First-principles data

CoPt(001) [P4/mmm]/barium triselenide (001) [P-421m] interface; r²SCAN+rVV10 (remark: this method failed a lab check: work of separation); work per unit area to separate the interface into two free surfaces: 2.34 J/m2
AlInP2(100) [P-4m2] [zincblende (110)]/CaMg2Sb2(0001) [P-3m1] heterointerface; r²SCAN+rVV10 with HSE06 band edges; Ev(AlInP2) - Ev(CaMg2Sb2): -0.93 eV; Ec(AlInP2) - Ec(CaMg2Sb2): 0.09 eV
PtTl deposited on a-HfO2; r2SCAN meta-GGA (remark: a learned potential made the glass); vacuum WF of the gate electrode with the dielectric removed: 3.826 eV; unrelaxed work of separation: 0.401 J/m2
P-6m2 NbN(10-10) on P41212 Ti5Si4(001); r²SCAN+rVV10; work per unit area to separate the interface into two free surfaces: 3.30 J/m2; shortest distance across the interface: 1.72 Å; Φ(NbN) − Φ(Ti5Si4): 1.43 eV